BaMgZnGa2 (I-4m2), +2% uniaxial strain along [110] by DFT-r2SCAN => lowest ω_opt(Γ) (< 0 if imaginary) 83.98 cm^-1
V2Mn3Al (Cmmm, no. 65) by DFT-r2SCAN (remark: doubtful) => lowest ω_opt(Γ) (< 0 if imaginary) 132.9 cm^-1
CrC2 (P6/mmm), on the lattice of CrB2 by HISS (remark: doubtful) => lowest ω_opt(Γ) (< 0 if imaginary) -610.5 cm^-1
C3Si7 (I-4m2) by DFT-r2SCAN => lowest ω_opt(Γ) (< 0 if imaginary) -638.0 cm^-1